DFT results

| compound | system | theory | remark | result |
|---|---|---|---|---|
| zero-bias MIM junction of FE ZrO2(111) (Pca2_1) with Ru(0001) on both sides | 6 cation planes thick, hcp Ru strained to fit the film, abrupt single-domain model, polarization counted from cubic fluorite, with 1/2 O removed and 1/2 F added for each outermost cation at its top interface, polarized away from the top interface | r2SCAN+rVV10 | not checked against measurements | zero-field out-of-plane polarisation of the structure at the film centre, referenced to the cubic fluorite phase 37.3 μC/cm²; electric displacement field at the center of the film 38.8 μC/cm²; out-of-plane strain ε33 at the film's midplane (reference: bulk at the same in-plane lattice) -0.1 %; mean out-of-plane polar shift between the cation and anion sublattices in the bulk 0.17 Å |
| polar o-phase (Pca21) Hf0.5Zr0.5O2 (111) layer between two grounded Pt (111) contacts | 6 cation planes thick, ordered alloy, fcc Pt strained to fit the film, abrupt single-domain model, polarization counted from cubic fluorite, with Ta in place of all the outermost cations and 1/2 O added for each outermost cation at its top interface, polarized toward the top interface | r2SCAN+rVV10 | not checked against measurements; an electrode reconstructed | zero-field out-of-plane polarisation of the structure at the film centre, referenced to the cubic fluorite phase 25.7 μC/cm²; electric displacement field at the center of the film 24.8 μC/cm²; out-of-plane strain ε33 at the film's midplane (reference: bulk at the same in-plane lattice) 0.3 % |